Calculated properties

According to B3LYP-D3(BJ) saddle energies with OrbMol vibrations in transition-state theory and a hole-coating simulation, methylbis(dimethylamino)(isopropylamino)stannane at 100 °C has a log10 of the exposure that coats the hole, in Pa·s of 1.48 and a log10 of the slower surface's coated share of -3.29.
According to B3LYP-D3(BJ) saddle energies with OrbMol vibrations in transition-state theory and a hole-coating simulation, dimethylsilyldimethylamine (DMSDMA) at 120 °C has a log10 of the exposure that coats the hole, in Pa·s of 4.82 and a log10 of the slower surface's coated share of -9.66.
At the B3LYP-D3(BJ) saddle energies with OrbMol vibrations in transition-state theory and a hole-coating simulation level, SiH2Cl2, 150 °C shows a log10 of the exposure that coats the hole, in Pa·s of 2.02.
At the B3LYP-D3(BJ) saddle energies with OrbMol vibrations in transition-state theory and a hole-coating simulation level, SiH3(NMe2), 200 °C shows a log10 of the exposure that coats the hole, in Pa·s of 4.37.